First-principles data

Crystal & Space group & Case & Theory & Remark & Result \\
\hline
tetragonal Fr2BaCl4 & I4/mmm, no. 139 & cell parameters taken from Fr2PbCl4 & PBEsol & without LO-TO splitting & top optical phonon 302 cm⁻¹ \\
tetragonal Ba2HfS2Se2 & I4/mmm, no. 139 & - & PET-OMat-S (machine-learned potential) & - & bulk modulus 52 GPa \\
AgNi2AlO4 & I-42m & +2.4% biaxial strain in the (110) plane & PBEsol & doubtful: the cells may differ in a second way, such as a distortion that only some of them made, so their differences needn't come from the stated change; without LO-TO splitting & top optical phonon 692 cm⁻¹ \\
triclinic ordered AgAl0.5Ga0.5S0.5Se1.5 & P1, no. 1 & - & HSE06 & - & theoretical band gap 2.04 eV \\
MnZn2CoSe4 & P-42m & +1.5% uniaxial strain along [001] & TM & - & net moment 1.00 μB per atom \\
AlB4P3As2 & R3m & - & GFN1-xTB (tight binding) & - & bulk modulus 127 GPa \\
Sc6SiGeC2 & Fm-3m & +0.8% biaxial strain in the (001) plane & SevenNet-0 (machine-learned potential) & without LO-TO splitting & top optical phonon 591 cm⁻¹ \\
orthorhombic Si6C3Sn2Ge & Fmm2, no. 42 & - & HSE06 & - & volume 17.7 Å³ per atom \\
tetragonal KCl2 & I4/mmm, no. 139 & - & PBEsol & - & volume 31.4 Å³ per atom \\
trigonal ordered Ge0.5Si2Sn0.5C2 & P3m1, no. 156 & - & HSE06 & - & energy of formation 0.26 eV per atom \\
cubic ordered Sn0.5Ge2.5N4 & F-43m, no. 216 & - & BEEF-vdW & - & bulk modulus 190 GPa \\
GaB4P4Sb & I-4 & - & PET-OMat-S (machine-learned potential) & - & lowest optical phonon at the zone centre (negative if imaginary) 161.6 cm⁻¹; mean lattice thermal conductivity at 300 K 73.19 W/(m K); lattice thermal conductivity across the c axis at 300 K 70.76 W/(m K); lattice thermal conductivity along the c axis at 300 K 78.04 W/(m K); mean lattice thermal conductivity at 300 K with a single isotope of each element 77.21 W/(m K) \\